MnCl2 surface with (10-14) orientation, reaction Mn(OiPr)2* → Mn vacancy + Mn(OiPr)2(g) at a top Mn atom (originally bonded to 5 Cl), A = 1.58 nm² per surface cell; ωB97M-V//r2SCAN+rVV10 (remark: not checked against measurements); energy cost of releasing the etch product from the surface into the gas phase 4.00 eV
zinc-blende GaAs [F-43m], C on As's site next to interstitial Li, charge 0, C3v symmetry, local vibrational mode: the 2nd highest of 4, 2-fold degenerate; RPBE at r2SCAN's lattice; harmonic wavenumber for a supercell of 64 lattice sites with single-k-point sampling 530 cm^-1
4H-silicon carbide, Mg–Al complex (MgSi–AlSi), 4H polytype, charge -1, spin 1, on the hexagonal site of Si and the quasi-cubic site of Si, about Cs symmetry, nucleus: C with 2 Si at 1.82 to 1.83 Å, 1 Al at 1.96 Å and 1 Mg at 2.13 Å, with the most spin; HSE06 hybrid DFT; ¹³C hyperfine tensor eigenvalue with the smallest absolute value -3.57 MHz; intermediate-magnitude principal value of the ¹³C hyperfine tensor -6.52 MHz; largest-magnitude principal component of the carbon-13 HFC tensor 73.8 MHz; core-polarization contribution to the ¹³C isotropic hyperfine coupling constant -31.5 MHz
the reaction Ir(C2H4)2(Cp)* + H* → Ir(C2H4)2* + CpH* on Si-terminated IrSi(011) (axes b < a < c); optB88-vdW//rev-vdW-DF2 (remark: this method puts whole depositions too far uphill); reaction energy for separately adsorbed reactants and products -1.68 eV
amorphous In2O3, In atom (bonded to 5 O; 3.52 Å from the defect) at an O vacancy holding one H (charge +1; as H on metal; the missing O was bonded to 4 In; nearest metals In at 2.3 Å, In at 2.4 Å, In at 2.5 Å, In at 2.5 Å and In at 3.0 Å); r2SCAN meta-GGA (remark: such values missed their lab check, which had only other elements; a learned potential made the glass); ¹¹⁵In NQCC (C_Q) 171 MHz; electric field gradient asymmetry parameter 0.75
bilayer of WSiGeN4 (N-Ge-N-W-N-Si-N from the bottom) on WSi2N4 sliding from AbBcBbA BcCaCcB to AbBcBbA CaAbAaC stacking, stacking sequence read from the bottom up, capital letters denote anions, lattice-matched by strain; r2SCAN+rVV10 (remark: not checked against measurements); interlayer binding energy (in AbBcBbA BcCaCcB stacking) 27.73 meV/Å²; sliding barrier (out of AbBcBbA BcCaCcB stacking) 16.06 meV per unit cell; sliding barrier per area (out of AbBcBbA BcCaCcB stacking) 2.176 meV/Å²; sliding barrier (out of AbBcBbA CaAbAaC stacking) 11.85 meV per unit cell; peak interlayer shear stress (out of AbBcBbA BcCaCcB stacking) 622 MPa
SiBCN glass (H atomic fraction 8%, model stoichiometry Si28B24N54C8H10), one Xe atom, at one cell's bottleneck, in a ring of 8 Si, 3 B and 11 N atoms, centred 1.71 Å from the nearest atom of the undisturbed glass, closest contact Xe to H 2.51 Å; PBE0-D3(BJ) on r2SCAN+rVV10 geometries (remark: not checked against measurements; the glass is a bond-switching model); permeation activation energy EP (maximum along the most favorable pathway through the glass, measured from the free gas) 3.01 eV
Si0.5Ge0.5(100), with OH on each dimer's Si and H on its Ge, on alternate sides of the row, band of the Si-O stretch of OH bonded to Si (mixed with the bend of OH bonded to Si; motion of the slab's own bonds; the higher in wavenumber of 2 such; 3 modes per cell), 1.2 nm² cell; DFT (PBEsol) (remark: one random arrangement of the alloy); d_avg of the bonds involved in the stretching mode 1.670 Å
an extra C atom in amorphous Ti42C17N41, in one cell, at the most stable site, with nearby atoms N 1.33, C 1.45, Ti 2.11, Ti 2.38, Ti 2.60, Ti 2.67 Å away, without zero-point energy; r2SCAN meta-GGA (remark: not checked against measurements; a most stable site has a host atom moved to another place, and a lower one may have been missed; a learned potential made the glass); heat of solution per atom at the most favorable site, relative to diamond -0.15 eV
a-In–Ga–Zn–O with cation ratio In:Ga:Zn = 4:2:3, O atom (bonded to 2 In and 1 Zn; 3.03 Å from the defect) at an O vacancy holding two H (charge 0; as two H on metals; the missing O was bonded to 1 In, 1 Ga and 2 Zn; nearest metals Ga at 1.6 Å, Zn at 1.9 Å, In at 2.5 Å, Zn at 2.7 Å and Zn at 3.4 Å); r2SCAN meta-GGA (remark: not checked against measurements; a learned potential made the glass; with the core hole its sign may differ); O 1s BE shift (initial state only) vs. mean O BE of the defect-free film -0.45 eV; change in the atom's initial-state O 1s binding energy on introducing the defect -0.10 eV
non-crystalline Ga-Zn oxide of metal composition Ga:Zn = 2:1, O atom (bonded to 3 Ga; 2.78 Å from the defect) at an O vacancy with one H 2.8 Å away (charge -1; as H on metal; the missing O was bonded to 2 Ga and 1 Zn; the metals nearest to the vacant site are Ga at 1.5 Å, Ga at 1.5 Å, Zn at 2.6 Å, Ga at 3.5 Å and Zn at 3.5 Å); r2SCAN meta-GGA (remark: such values missed their lab check; a learned potential made the glass; metals trap two of the electrons; the sign means little, as η is near 1); ¹⁷O quadrupolar coupling constant C_Q 4.97 MHz; electric field gradient asymmetry parameter 0.99
monoclinic hafnia [P21/c, #14], Ta–In complex (TaHf–InHf), charge +1, spin 1/2, about C1 symmetry, nucleus: Hf with 7 O at 2.04 to 2.23 Å, 2.23 Å from the atom with the most spin; HSE06 hybrid DFT (remark: the isotropic part lacks core polarization); ¹⁷⁷Hf principal hyperfine coupling constant (smallest in magnitude) -13.5 MHz; ¹⁷⁷Hf principal hyperfine coupling constant (middle by magnitude) -14.4 MHz; largest-magnitude principal value of the ¹⁷⁷Hf hyperfine tensor -16.1 MHz
zirconium mononitride [Fm-3m, #225], Bi on the N site (BiN), chemical potentials bounded by the elemental phases or spontaneous vacancy formation, competing compounds not considered; PBEsol on r2SCAN geometries (remark: not checked against measurements); solution energy of Bi under Zr-rich conditions, relative to bulk Bi 7.91 eV; solution energy of Bi under N-rich conditions, relative to bulk Bi 10.88 eV
non-crystalline Ga-Zn oxide of metal composition Ga:Zn = 5:1, O atom (bonded to 3 Ga; 2.61 Å from the defect) at an O vacancy holding one H (charge -1; as H on metal; the missing O was bonded to 3 Ga; nearest metals Ga at 1.9 Å, Ga at 2.0 Å, Ga at 2.5 Å, Ga at 2.9 Å and Zn at 3.0 Å); LAK on r2SCAN geometries (remark: such values missed their lab check; a learned potential made the glass; metals trap two of the electrons; includes a lasting rearrangement of the glass; the sign means little, as η is near 1); ¹⁷O quadrupolar coupling constant C_Q 3.84 MHz
bare β-Ga2O3(010), etch step Cl2(g) → Cl (on 1 O) + Cl (on 2 Ga), with the surface's O-Ga formed (Cl2 breaking its Cl-Cl bond), 1.37 nm² cell; r2SCAN+rVV10 (remark: the surface is metastable, as it has a lower form; so low a frequency is only rough); lower bound on the imaginary frequency of the transition state 57 cm^-1
solid Ca(dme)(C5H5)2, molecular crystal, space group Fdd2, 2 formula units per primitive cell; rev-vdW-DF2; volumetric mass density 1.283 g/cm3; smallest lattice constant 9.079 Å; second-smallest lattice parameter, median(a, b, c) 13.475 Å; largest lattice constant 22.044 Å